We ran r²SCAN on LiFeAlH6 in P312, no. 149 (remark: the crystal is unstable) and found that its energy cost of H2 loss is 0.06 eV per molecule.

When SrMgH4 in Cmc21, no. 36 is calculated with r²SCAN, the energy cost of H2 loss is 0.94 eV per molecule and the relative mass loss Δm/m_0 for the first H2 release step is 1.74 %.

When MgBe2H6 in C2/c, no. 15 is calculated with r²SCAN (remark: the crystal is unstable), the energy cost of H2 loss is 0.22 eV per molecule.